Calculations on Cr<sub>3</sub>Si (chromium silicide) (Fm-3m, No. 225) with MACE-MPA-0 (machine-learned potential) yield a min. optical phonon freq. at Γ (imag. as negative) of 140.4 cm⁻¹. With PBEsol, we obtain for TaHfVN<sub>3</sub> (tantalum hafnium vanadium nitride) (P-6, No. 174) a min. optical phonon freq. at Γ (imag. as negative) of 130.6 cm⁻¹, a phonon-limited basal-plane resistivity at 300 K of 48.25 uOhm cm, a phonon-induced electrical resistivity in the c direction at 300 K of 36.20 uOhm cm, an EPC constant λ of 0.423 and an electron mean free path λ (300 K) of 5.463 nm. With PET-OMat-S (machine-learned potential), we obtain for VAlC2 (P3m1) a min. optical phonon freq. at Γ (imag. as negative) of 226.1 cm⁻¹. With PBEsol, we obtain for Sc<sub>3</sub>C (scandium carbide) (R-3m, No. 166) a min. optical phonon freq. at Γ (imag. as negative) of 43.30 cm⁻¹, a phonon-limited basal-plane resistivity at 300 K of 74.12 uOhm cm, a phonon-induced electrical resistivity in the c direction at 300 K of 83.81 uOhm cm, an EPC constant λ of 0.374 and an electron mean free path λ (300 K) of 3.203 nm. With PBEsol, we obtain for orthorhombic BaSnF4 (Amm2, no. 38) (lattice fixed to that of BaGeF4) a min. optical phonon freq. at Γ (imag. as negative) of 88.28 cm⁻¹, an average high-frequency dielectric constant of 2.910 and a static refractive index n(0) averaged over directions of 1.706. Calculations on ScLiGa<sub>2</sub> intermetallic (R-3m, No. 166) with PET-MAD-S 1.6 (machine-learned potential) yield a min. optical phonon freq. at Γ (imag. as negative) of 153.4 cm⁻¹. With MACE-MPA-0 (machine-learned potential), we obtain for LaOBr (P4/nmm) a min. optical phonon freq. at Γ (imag. as negative) of 80.30 cm⁻¹. With PBEsol, we obtain for CrAl<sub>4</sub> intermetallic (Im-3m, No. 229) a min. optical phonon freq. at Γ (imag. as negative) of -44.14 cm⁻¹. With r²SCAN, we obtain for Ti<sub>2</sub>AlN MAX phase (+1% biaxial strain parallel to (0001), zero out-of-plane strain) a min. optical phonon freq. at Γ (imag. as negative) of 106.6 cm⁻¹. Calculations on C1 N2 Nb3 W1 (Imm2) with PET-MAD-S 1.6 (machine-learned potential) yield a min. optical phonon freq. at Γ (imag. as negative) of 86.72 cm⁻¹. With PET-OMat-S (machine-learned potential), we obtain for Y<sub>2</sub>Ni<sub>2</sub>Ga intermetallic (Immm, No. 71) (+1.5% biaxial strain parallel to (001), zero out-of-plane strain) a min. optical phonon freq. at Γ (imag. as negative) of 113.7 cm⁻¹. Calculations on CsNO<sub>3</sub> (Pmmn, No. 59) with PBEsol yield a min. optical phonon freq. at Γ (imag. as negative) of 32.95 cm⁻¹, an average high-frequency dielectric constant of 2.532 and a static refractive index n(0) averaged over directions of 1.591. As measured, CsNO3 (hexagonal, P31) has a refractive index of 1.55. With r²SCAN, we obtain for ScNbO<sub>4</sub> (scandium niobium oxide) (F-43m, No. 216) a min. optical phonon freq. at Γ (imag. as negative) of 44.28 cm⁻¹, an average high-frequency dielectric constant of 2.415, a static refractive index n(0) averaged over directions of 1.554 and an optical birefringence (extraordinary minus ordinary) of 0.000. With PBEsol, we obtain for LuSeCl (F-43m, No. 216) a min. optical phonon freq. at Γ (imag. as negative) of 116.6 cm⁻¹, an average high-frequency dielectric constant of 6.181, an absorption edge at α = 10 μm⁻¹ of 3.070 eV, a reflectance R at λ = 589 nm of 23.15 %, a refractive index at 589 nm of 2.855 and an extinction coefficient κ (λ = 589 nm) of 0.006. With rev-vdW-DF2, we obtain for TaMo<sub>2</sub>N (tantalum molybdenum nitride) (C2/m, No. 12) a min. optical phonon freq. at Γ (imag. as negative) of 120.6 cm⁻¹. Calculations on Ga2Al2PAs3 (R3m) with r²SCAN yield a min. optical phonon freq. at Γ (imag. as negative) of 58.93 cm⁻¹. With PBEsol, we obtain for MgZrGa6 (P4/mmm) a min. optical phonon freq. at Γ (imag. as negative) of 72.06 cm⁻¹, a phonon-limited basal-plane resistivity at 300 K of 20.34 uOhm cm, a phonon-induced electrical resistivity in the c direction at 300 K of 19.60 uOhm cm, an EPC constant λ of 0.606 and an electron mean free path λ (300 K) of 6.239 nm. With r²SCAN, we obtain for CrFeCoPb intermetallic (F-43m, No. 216) (remark: doubtful: the cells may be in different spin or electronic states, so their differences needn't come from the stated change) a min. optical phonon freq. at Γ (imag. as negative) of -35.66 cm⁻¹. With r²SCAN, we obtain for K<sub>2</sub>BaSnI<sub>6</sub> (potassium barium tin iodide) (R3, No. 146) (uniaxial [11-20] strain of -1.6%) a min. optical phonon freq. at Γ (imag. as negative) of 27.58 cm⁻¹. With PBEsol, we obtain for TiNbCr<sub>4</sub> intermetallic (F-43m, No. 216) a min. optical phonon freq. at Γ (imag. as negative) of 209.2 cm⁻¹. With HSE06, we obtain for Nb<sub>3</sub>Ru<sub>4</sub>Cu intermetallic (I4/mmm, No. 139) a min. optical phonon freq. at Γ (imag. as negative) of 107.6 cm⁻¹. Calculations on HfScAu<sub>8</sub>Zn<sub>2</sub> intermetallic (P-1, No. 2) (1.5 GPa) with MACE-MPA-0 (machine-learned potential) yield a min. optical phonon freq. at Γ (imag. as negative) of 41.57 cm⁻¹. Calculations on WNi<sub>2</sub> intermetallic (Immm, No. 71) (-1% (001) biaxial strain) with HSE06 yield a min. optical phonon freq. at Γ (imag. as negative) of 148.7 cm⁻¹. Calculations on Ag2HgSnSTe3 (Cm) (at 4 GPa) with PET-OMat-S (machine-learned potential) yield a min. optical phonon freq. at Γ (imag. as negative) of 10.33 cm⁻¹. With r²SCAN, we obtain for Y<sub>3</sub>InN (yttrium indium nitride) (Pm-3m, No. 221) a min. optical phonon freq. at Γ (imag. as negative) of 113.5 cm⁻¹. Calculations on Ga<sub>3</sub>P<sub>2</sub>Sb (P3m1, No. 156) with r²SCAN yield a min. optical phonon freq. at Γ (imag. as negative) of 53.34 cm⁻¹, a mean κ<sub>lat</sub> (T = 300 K) of 24.96 W m⁻¹ K⁻¹, a κ<sub>lat</sub> ⊥ c at 300 K of 27.88 W m⁻¹ K⁻¹, a phonon thermal conductivity along the c-axis at 300 K of 19.11 W m⁻¹ K⁻¹ and a Tr(κ<sub>L</sub>)/3 at 300 K with zero isotopic mass variance of 25.80 W m⁻¹ K⁻¹. With SevenNet-0 (machine-learned potential), we obtain for W<sub>6</sub>AlSi (tungsten aluminum silicide) (Pm-3, No. 200) a min. optical phonon freq. at Γ (imag. as negative) of 84.45 cm⁻¹. Calculations on BaIrNiCu intermetallic (R3m, No. 160) (+1.6% (0001) biaxial strain) with PBEsol yield a min. optical phonon freq. at Γ (imag. as negative) of 46.02 cm⁻¹. Calculations on InAl<sub>4</sub>P<sub>4</sub>As (R3m, No. 160) with r²SCAN yield a min. optical phonon freq. at Γ (imag. as negative) of 51.85 cm⁻¹. With PBEsol, we obtain for In<sub>5</sub>AlAs<sub>2</sub>Sb<sub>4</sub> (P3m1, No. 156) (+2% biaxial strain parallel to (0001), zero out-of-plane strain) a min. optical phonon freq. at Γ (imag. as negative) of 23.95 cm⁻¹. Calculations on ZnSnSb2 (I-42d) (+1.2% biaxial strain in the (001) plane) with PET-OMAD-S (machine-learned potential) yield a min. optical phonon freq. at Γ (imag. as negative) of 41.71 cm⁻¹. With PBEsol, we obtain for AlB2-type VB<sub>2</sub> (P6/mmm, No. 191) (uniaxial [0001] strain of -1.5%) a min. optical phonon freq. at Γ (imag. as negative) of 497.4 cm⁻¹.